Computed values

With r2SCAN+rVV10, we obtain for HNMe2 adsorbed on amorphous SiO2 with 2.1 OSiMe3 and 2.1 OH per nm² (molecular adsorbate, areal density 0.69 nm⁻²) (remark: distant slab atoms move, so it may depend on the cell's size; one small patch, and a learned potential made the glass; the surface is metastable, as it has a lower form) an E_def,surf of 0.39 eV, an adsorbate deformation energy of 0.01 eV, an adsorbate-surface interaction energy E_int at the adsorbed geometry of -1.30 eV and a change in nonlocal dispersion energy on adsorption of -0.30 eV. Calculations on BF₃ adsorption on OH- and H-covered Si(100)-2×1, one OH and one H per dimer, all OH on the same side of the row (molecular adsorbate, areal density 0.85 nm⁻²) with r2SCAN+rVV10 yield an E_def,surf of 0.22 eV, an adsorbate deformation energy of 1.13 eV, an adsorbate-surface interaction energy E_int at the adsorbed geometry of -2.30 eV, a change in nonlocal dispersion energy on adsorption of -0.19 eV, a ΔE_ZPE on adsorption of 0.02 eV and a maximum harmonic frequency of the adsorbate of 1258 1/cm.